Simulation summary

| formula | space group | case | theory | valence band maximum below the vacuum level [eV] |
|---|---|---|---|---|
| wurtzite CuCl | P63mc | (11-20) surface, 3.7 Å film | DFT-PBEsol | 4.9 |